First-principles data

Within HSEsol, a 2D sheet of NiFeSe4 in No. 12 (1-layer) (remark: doubtful: this k-mesh is coarse for a metal) is found to have a workfunction of 5.34 eV. A (001)-oriented film of In2Hf (approximately 13 Å thick, with Al on the outermost In sites) was studied in N12, where its D(E) averaged from about 0.2 eV below to about 0.2 eV above EF equals 0.418 states/eV per atom. The (100) surface of CaHfS3 in Pnma (13.9 Å film) was studied in HSEsol, where its theoretical energy gap equals 2.69 eV. Within r2SCAN, CrAu3 in I4/mmm is found to have a D(E) averaged from about 0.4 eV below to about 0.4 eV above EF of 0.278 states/eV per atom and a maximum spin magnetic moment on a single atom of 3.964 Bohr magnetons.